Simulation summary

Within HSE06 hybrid DFT, Mg4ZnO5 (Cmc21) is found to have a computed direct band gap of 4.42 eV, a volumetric mass density of 3.41 g/cm³ and an energy relative to the most stable decomposition products of 72 meV/atom.
The (114) surface of Au3Zn (I4/mmm) was studied in r2SCAN meta-GGA, where its electron work function equals 5.03 eV.
Within HSE06 hybrid DFT, orthorhombic CdZn₂Sn₃N₆ (Pna2₁, No. 33) is found to have a computed electronic band gap of 1.15 eV.
Within the study of doping limits (r²SCAN+rVV10, against HSE06's band edges), monoclinic AgAl₅Te₂Se₆ (P2, No. 3) is found to have an EF − EV at the p-type doping limit of 0.84 eV, an n-type doping limit below the conduction band minimum of 0.73 eV and a lesser of the p-type doping limit above EV and the n-type doping limit below EC of 0.73 eV.